Calculated properties

Task: estimate the RPBE result for a neutral N-site vacancy (next to 2 Ga and 4 Sc) in Al₃GaN₈Sc₄ (space group Pm, No. 6) (32-atom supercell) (remark: doubtful).
Answer: total spin magnetic moment of the cell 0.330 μ_B and max. atomic spin moment m_s 0.051 μ_B

Task: estimate the GGA-PBEsol result for a substitutional vanadium impurity at the Zr site in HfO₈TiZr₂ (space group C222, No. 21) (V doping level: 16.7%).
Answer: total spin magnetic moment of the cell 1 μ_B and max. atomic spin moment m_s 0.718 μ_B

Task: estimate the PBE+D3(BJ) result for a neutral native W interstitial in ordered WS₁.₇₅Se₀.₂₅ (space group Cm, No. 8) (24-atom supercell) (remark: doubtful).
Answer: total spin magnetic moment of the cell 0.144 μ_B and max. atomic spin moment m_s 0.044 μ_B

Q: What does GGA-PBE give for neutral Nb on the Y site (site 2 of 2) in NbO₈TaY₂ (space group C2, No. 5) (24-atom supercell)?
A: The total spin magnetic moment of the cell is 1.999 μ_B.

Q: What does GGA-PBEsol give for a neutral Hf-site vacancy in BaHf₂O₆Pb (space group Pmm2, No. 25) (30-atom supercell)?
A: The total spin magnetic moment of the cell is 1.924 μ_B and the max. atomic spin moment m_s is 0.503 μ_B.

Q: What does DFT-LDA give for a neutral native In interstitial in AlGa₃In₄N₈ (space group P3m1, No. 156) (48-atom supercell) (remark: doubtful: the cell, or its vacuum, may be too small for this result)?
A: The total spin magnetic moment of the cell is 0.084 μ_B and the max. atomic spin moment m_s is 0.018 μ_B.

Task: estimate the vdW-DF2 result for neutral Hf on the Mg site (6-fold site) in HfMg₄O₈Zr (space group C2/m, No. 12) (28-atom supercell) (remark: doubtful: the moment doesn't fit the electron count, so bands are partly filled on this k-mesh).
Answer: total spin magnetic moment of the cell 1.441 μ_B and max. atomic spin moment m_s 0.634 μ_B

Q: What does DFT-LDA give for a neutral Al-site vacancy in AlAs₆Ga₅ (space group P3m1, No. 156) (48-atom supercell) (remark: doubtful: the moment doesn't fit the electron count, so bands are partly filled on this k-mesh)?
A: The total spin magnetic moment of the cell is 0.551 μ_B and the max. atomic spin moment m_s is 0.137 μ_B.

Task: estimate the r²SCAN result for a substitutional Ti impurity at the vanadium site in F₆VZr (space group I4/mmm, No. 139) (1/4 substitution).
Answer: total spin magnetic moment of the cell 1 μ_B and max. atomic spin moment m_s 2.171 μ_B

Q: What does optB88-vdW give for Ti substituting for Sc in Sc2Ge2S5 (space group P-3m1) (1 in 8) (remark: doubtful)?
A: The total spin magnetic moment of the cell is 1 μ_B and the max. atomic spin moment m_s is 0.761 μ_B.

Q: What does optB88-vdW give for a neutral O vacancy (next to 1 Se and 2 V) in VSeO4 (space group P21/c) (48-atom cell)?
A: The total spin magnetic moment of the cell is 8 μ_B and the max. atomic spin moment m_s is 0.994 μ_B.

Q: What does GGA-PBE give for a neutral Sc-site vacancy (site 1 of 2) in ordered Sc₀.₇₅Al₀.₂₅N (space group C2/m, No. 12) (32-atom supercell) (remark: doubtful)?
A: The total spin magnetic moment of the cell is 0.378 μ_B and the max. atomic spin moment m_s is 0.072 μ_B.

Q: What does HSEsol give for a substitutional S impurity at the I site (site 1 of 3) in I₆Pb₂Sn (space group P3̄m1, No. 164) (1/24 substitution)?
A: The total spin magnetic moment of the cell is 1 μ_B and the max. atomic spin moment m_s is 0.235 μ_B.

Q: What does DFT-LDA give for Zn substituting for In (3-fold site) in GaInO3 (space group R3) (25% Zn)?
A: The total spin magnetic moment of the cell is 1 μ_B and the max. atomic spin moment m_s is 0.157 μ_B.

Q: What does PW91 give for a substitutional B impurity at the C site in minrecordite (C₂CaO₆Zn) (1/8 substitution)?
A: The total spin magnetic moment of the cell is 0.992 μ_B and the max. atomic spin moment m_s is 0.181 μ_B.

Q: What does HSE give for neutral As on the In site (site 5 of 5) in As₅GaIn₅P (space group P3m1, No. 156) (36-atom supercell) (remark: doubtful)?
A: The total spin magnetic moment of the cell is 0.500 μ_B and the max. atomic spin moment m_s is 0.057 μ_B.

Task: estimate the DFT-LDA result for neutral Al on the Nb site in AlCo₆Nb (space group P4/mmm, No. 123) (32-atom supercell) (remark: doubtful).
Answer: total spin magnetic moment of the cell 6.942 μ_B

Task: estimate the GGA-PBEsol result for a substitutional C impurity at the N site in γ-Ge₃N₄ (space group Fd3̄m, No. 227) (1/16 substitution) (remark: doubtful).
Answer: total spin magnetic moment of the cell 0.500 μ_B and max. atomic spin moment m_s 0.128 μ_B

Q: What does GGA-PBE give for a neutral Si vacancy (site 5 of 5) in GeSi5N8 (space group Pm) (28-atom cell) (remark: doubtful)?
A: The total spin magnetic moment of the cell is 4 μ_B and the max. atomic spin moment m_s is 0.341 μ_B.

Q: What does DFT-LDA give for As substituting for S in MgCd2SSe2 (space group Imm2) (under -1.2% of biaxial strain in the (001) plane (on the ordered crystal's own axes), 1 in 5) (remark: doubtful)?
A: The total spin magnetic moment of the cell is 0.491 μ_B and the max. atomic spin moment m_s is 0.179 μ_B.

Q: What does r2SCAN+rVV10 give for neutral Li in an interstitial position in MnMoO₄ (space group P2/c, No. 13) (24-atom supercell) (remark: not the ground state)?
A: The total spin magnetic moment of the cell is 11 μ_B and the max. atomic spin moment m_s is 2.468 μ_B.

Q: What does rev-vdW-DF2 give for neutral Te on the Bi site (site 1 of 3) in Bi₃S₂SbTe₄ (space group Cm, No. 8) (30-atom supercell) (remark: doubtful)?
A: The total spin magnetic moment of the cell is 0.333 μ_B and the max. atomic spin moment m_s is 0.062 μ_B.

Task: estimate the r²SCAN result for As substituting for Se (site 1 of 4) in Cd3ZnSe4 (space group P3m1) (25% As) (remark: doubtful).
Answer: total spin magnetic moment of the cell 0.180 μ_B and max. atomic spin moment m_s 0.079 μ_B

Q: What does GGA-PBEsol give for a neutral Ge-site vacancy in GeMg₂O₆Si (space group R3, No. 146) (40-atom supercell)?
A: The total spin magnetic moment of the cell is 4.001 μ_B and the max. atomic spin moment m_s is 0.466 μ_B.